Simulation summary

Ti substituting for Nb in Nb2MoNi (P4/mmm) (1 in 16) was studied in r²SCAN+SOC, where its density of states N(E) averaged over approximately EF ± 0.4 eV equals 0.818 states/eV per atom.

Al4CN2O (I-42m) was studied in HSE06 hybrid DFT, where its calculated largest Eg near the Fermi energy equals 3.009 eV and its calculated highest occupied to lowest unoccupied eigenvalue gap equals 3.009 eV.